First-principles data

Within PET-OMat-S (machine-learned potential), AgMn3Ti8 (P4/mmm) is found to have a volume per atom of 15 Å³/atom.